Crystal; Symmetry; Method; Refractive index n⊥ for polarisation normal to c; n (E ∥ c)
RbIO3; R3m; DFT (r2SCAN); 1.864; 1.731